Calculated properties

In2GaAl5N8 in Cm, neutral Ga-on-In antisite (site 1 of 2), 32-atom cell, from the pure elements by LDA (remark: doubtful: it includes the strain energy of another functional's geometry) => defect formation enthalpy ΔHf -1.35 eV
GeSi5 in C2, No. 5, neutral antisite germanium on the silicon sublattice (site 1 of 6), 48-atom simulation cell, Ge-rich chemical potentials by vdW-DF-cx (remark: doubtful: it includes the strain energy of another functional's geometry) => defect formation enthalpy ΔHf 0.08 eV
In3Ga5N8 in Pm, neutral In vacancy (site 2 of 3), 32-atom cell, from the pure elements by r2SCAN+D3(BJ)-ATM (remark: doubtful: it includes the strain energy of another functional's geometry) => defect formation enthalpy ΔHf 6.08 eV
HfMnPd14 in P4/mmm, No. 123, neutral antisite hafnium on the palladium sublattice (site 2 of 5), 32-atom cell, chemical potentials of the pure elements by PBEsol => defect formation enthalpy ΔHf -3.25 eV
Ca2PtGe2 in C2/m, neutral Pt vacancy, 30-atom cell, from the pure elements by r2SCAN+SOC (remark: doubtful: it includes the strain energy of another functional's geometry) => defect formation enthalpy ΔHf 2.42 eV
ZrTi5C6 in C2/m, neutral C vacancy (site 1 of 2), 36-atom cell, from the pure elements by PBEsol => defect formation enthalpy ΔHf 0.78 eV
half-Heusler MgCuSb in F-43m, No. 216, neutral copper self-interstitial, 24-atom cell, chemical potentials of the pure elements by r2SCAN => defect formation enthalpy ΔHf 1.72 eV
Mn3PtN in P-4m2, neutral O interstitial, 40-atom cell, from the pure elements by N12 (remark: doubtful: it includes the strain energy of another functional's geometry) => defect formation enthalpy ΔHf -0.55 eV
ScSbSe2Te, neutral antisite tellurium on the antimony sublattice (site 3 of 3) in a sheet, 30-atom cell, chemical potentials of the pure elements by PBEsol => defect formation enthalpy ΔHf 1.18 eV
BaAg8Te6 in R-3, neutral Ag vacancy (11-fold site), 30-atom cell, from the pure elements by PET-OMat-S (machine-learned potential) => defect formation enthalpy ΔHf 0.70 eV
CeNi4B in P6/mmm, neutral Ni vacancy (6-fold site), 36-atom cell, from the pure elements by MACE-MPA-0 (machine-learned potential) => defect formation enthalpy ΔHf 1.19 eV
Ag3Al5 in P2/m, No. 10, neutral aluminum self-interstitial, 32-atom simulation cell, Ag-rich chemical potentials by HSE06 (remark: doubtful: it includes the strain energy of another functional's geometry) => defect formation enthalpy ΔHf 2.69 eV
Ba2TiNbO6 in Fm-3m, No. 225, neutral vacant niobium site, 40-atom cell, chemical potentials of the pure elements by LDA (remark: doubtful: it includes the strain energy of another functional's geometry) => defect formation enthalpy ΔHf 7.42 eV
BaScP2O8 in P-3m1, neutral Li interstitial, 36-atom cell, from the pure elements by PBEsol => defect formation enthalpy ΔHf -4.40 eV
MgY3Ir2RhZn2 in Amm2, neutral Rh-on-Y antisite (site 1 of 2), 36-atom cell, from the pure elements by PET-MAD-S 1.6 (machine-learned potential) => defect formation enthalpy ΔHf 2.90 eV
CaCuSb in P63/mmc, No. 194, neutral vacant copper site, 24-atom cell, chemical potentials of the pure elements by PET-OMat-S (machine-learned potential) => defect formation enthalpy ΔHf 0.08 eV
LaPdGaN in P4/nmm, No. 129, neutral vacant nitrogen site, 32-atom cell, chemical potentials of the pure elements by rev-vdW-DF2 (remark: doubtful: it includes the strain energy of another functional's geometry) => defect formation enthalpy ΔHf 2.36 eV
Mo3Ir2Cu3 in R32, neutral Cu vacancy, 32-atom cell, from the pure elements by SOGGA (remark: doubtful: it includes the strain energy of another functional's geometry) => defect formation enthalpy ΔHf 1.28 eV
InB4Sb5 in Cm, neutral B vacancy (site 2 of 2), 30-atom cell, from the pure elements by r2SCAN => defect formation enthalpy ΔHf 0.47 eV
In7As3Sb4 in Cm, No. 8, neutral vacant indium site (site 6 of 7), 42-atom cell, chemical potentials of the pure elements by SCAN+rVV10 (remark: doubtful: it includes the strain energy of another functional's geometry) => defect formation enthalpy ΔHf 2.30 eV
SrLaPSe in R3m, neutral La-on-Sr antisite, 28-atom cell, from the pure elements by MACE-MPA-0 (machine-learned potential) => defect formation enthalpy ΔHf -0.45 eV
ordered MgS0.5Te0.5 in R3m, No. 160, neutral vacant magnesium site (next to 3 S and 1 Te), 64-atom cell, chemical potentials of the pure elements by r2SCAN+D3(BJ) => defect formation enthalpy ΔHf 4.72 eV
ordered Mg0.125Cd0.25Zn0.625O in Pm, No. 6, neutral vacant cadmium site (site 1 of 2), 32-atom cell, chemical potentials of the pure elements by HSE06 (remark: doubtful: it includes the strain energy of another functional's geometry) => defect formation enthalpy ΔHf 5.15 eV
PtCu3Zn4 in Pmma, No. 51, neutral carbon at an interstitial site, 32-atom cell, chemical potentials of the pure elements by HSE06 (remark: doubtful: it includes the strain energy of another functional's geometry) => defect formation enthalpy ΔHf 3.50 eV